First-principles data

Within r2SCAN+rVV10, tetragonal potassium sodium magnesium arsenide KNaMg2As2 [P4mm] is found to have a volume of 24.7 Å3/atom.

monoclinic niobium dioxyfluoride [Cc] was studied in DFT (r2SCAN), where its ion-clamped dielectric constant equals 4.28.

Within DFT (r2SCAN), YAl2SbS6 [Pm] is found to have an optical dielectric constant calculated with r2SCAN of 5.92.

Within DFT (r2SCAN), tetragonal palladium copper hydride PdCuH2 [P4/mmm] is found to have a volume of 8.0 Å3/atom.

Within hybrid DFT (HSE06), beta-lead fluoride is found to have a calculated band gap of 5.71 eV. Experimentally, it has a band gap of 5.0 eV (CaF2 type, approximate).

HfCu2P2 [P-3m1] was studied in DFT (r2SCAN), where its calculated density equals 8.03 g/cm³, its formation energy with respect to competing phases equals -64 meV/atom, its atomization energy per atom equals 4.90 eV per atom and its total DOS at the Fermi energy equals 0.10 per eV per atom.

NaBaGe2 [Pnma] was studied in r2SCAN+rVV10, from the Fermi surface, where its mean intraband plasma frequency equals 2.11 eV.

rhombohedral LiCsTeO3 [R3m] was studied in G0W0 with spin-orbit coupling, where its calculated band gap equals 6.12 eV.

Within DFT (r2SCAN), MgP2O6 [C2/c] is found to have a magnetic moment of 0.00 μB/atom.

orthorhombic NaSbTeO6 [Pnn2] was studied in DFT (r2SCAN), where its volume equals 12.7 Å3/atom.

Within DFT (r2SCAN), triclinic GeSi2Se6 [P1] is found to have a calculated density of 3.72 g/cm³ and an atomization energy per atom of 3.58 eV per atom.

Within DFT (r2SCAN), orthorhombic TiGeO4 [Pmn21] is found to have a magnetic moment of 0.00 μB/atom.